DFT results

cubic Cs2RbAsCl6 [#225]
functional: r²SCAN+rVV10
nearest neighbours (As–Cl): 2.48 Å
nearest neighbours (Rb–Cl): 3.03 Å
nearest neighbours (Cs–Cl): 3.91 Å

Na4HoSc3Se8 [R-3m]
functional: DFT-r2SCAN
nearest neighbours (Sc–Se): 2.74 Å
nearest neighbours (Ho–Se): 2.82 Å
nearest neighbours (Na–Se): 2.93 Å